Computed values

Q: What does DD-PBE0 + transition-state theory with r²SCAN prefactors give for hydrogen interstitial defect in amorphous In-Ga-Zn oxide of metal composition In:Ga:Zn = 1:2:1 (171-atom sample no. 2) (remark: a learned potential made the glass; the activation energy is too high, to judge by measurements)?
A: The log10 diffusion coefficient (cm²/s) of the defect with charge +1 at T = 100 °C is -18.5, the log10 diffusion coefficient (cm²/s) of the defect with charge +1 at T = 200 °C is -15.1, the log10 diffusion coefficient (cm²/s) of the defect with charge +1 at T = 300 °C is -12.9 and the log10 diffusion coefficient (cm²/s) of the defect with charge +1 at T = 400 °C is -11.4.

Task: estimate the HSE06 + transition-state theory with r²SCAN prefactors result for interstitial H in amorphous In-Ga-Zn oxide (In:Ga:Zn = 1:4:1) (174-atom sample no. 6) (remark: a learned potential made the glass; the activation energy is too high, to judge by measurements).
Answer: lg(D / cm² s⁻¹) at 100 °C, Fermi level at EC, with trapping at charge -1 -19.3, lg(D / cm² s⁻¹) at 200 °C, Fermi level at EC, with trapping at charge -1 -15.4, lg(D / cm² s⁻¹) at 300 °C, Fermi level at EC, with trapping at charge -1 -12.9 and lg(D / cm² s⁻¹) at 400 °C, Fermi level at EC, with trapping at charge -1 -11.2

Q: What does DD-PBE0 + transition-state theory with r²SCAN prefactors give for amorphous InGaZnO4 containing an H_i defect (mean over samples) (remark: a learned potential made the glass; the activation energy is too high, to judge by measurements)?
A: The log10 diffusion coefficient (cm²/s) of the defect with charge +1 at T = 100 °C is -18.6 and the log10 diffusion coefficient (cm²/s) of the defect with charge +1 at T = 200 °C is -15.0.

Task: estimate the DD-PBE0 + transition-state theory with r²SCAN prefactors result for H at an interstitial site in amorphous Sn-Zn oxide (Sn:Zn = 1:1 at. ratio) (155-atom sample no. 1) (remark: a learned potential made the glass; the activation energy is too high, to judge by measurements on In-Ga-Zn oxides).
Answer: log10 diffusion coefficient (cm²/s) of the defect with charge +1 at T = 100 °C -20.2, log10 diffusion coefficient (cm²/s) of the defect with charge +1 at T = 200 °C -16.2, log10 diffusion coefficient (cm²/s) of the defect with charge +1 at T = 300 °C -13.5 and log10 diffusion coefficient (cm²/s) of the defect with charge +1 at T = 400 °C -11.6

Q: What does HSE06 + transition-state theory with r²SCAN prefactors give for hydrogen interstitial defect in amorphous In-Ga-Zn oxide of metal composition In:Ga:Zn = 2:1:2 (mean over samples) (remark: a learned potential made the glass; the activation energy is too high, to judge by measurements)?
A: The log10 diffusion coefficient (cm²/s) of the defect with charge +1 at T = 100 °C is -18.0.

Task: estimate the r²SCAN + transition-state theory result for interstitial H in amorphous In-W-Zn oxide (In:W:Zn = 3:1:2) (mean over samples) (remark: a learned potential made the glass; the activation energy is too high, to judge by measurements on In-Ga-Zn oxides).
Answer: lg(D / cm² s⁻¹) at 100 °C, Fermi level at EC, with trapping at charge -1 -18.9, lg(D / cm² s⁻¹) at 200 °C, Fermi level at EC, with trapping at charge -1 -15.2, lg(D / cm² s⁻¹) at 300 °C, Fermi level at EC, with trapping at charge -1 -12.9 and lg(D / cm² s⁻¹) at 400 °C, Fermi level at EC, with trapping at charge -1 -11.2

Q: What does HISS + transition-state theory with r²SCAN prefactors give for H at an interstitial site in amorphous In-Mg oxide (In:Mg = 5:1 at. ratio) (145-atom sample no. 2) (remark: a learned potential made the glass; the activation energy is too high, to judge by measurements on In-Ga-Zn oxides)?
A: The log10 diffusion coefficient (cm²/s) of the defect with charge +1 at T = 100 °C is -21.1, the log10 diffusion coefficient (cm²/s) of the defect with charge +1 at T = 200 °C is -16.8, the log10 diffusion coefficient (cm²/s) of the defect with charge +1 at T = 300 °C is -14.1 and the log10 diffusion coefficient (cm²/s) of the defect with charge +1 at T = 400 °C is -12.1.